{"formula": "K2WBr5Cl", "sg": "I4mm", "xc": "r²SCAN", "remark": "doubtful: it includes the strain energy of another functional's geometry", "alloy formation enthalpy from the Fm-3m parent compounds K2WCl6 and K2WBr6 [meV per atom]": 2.755}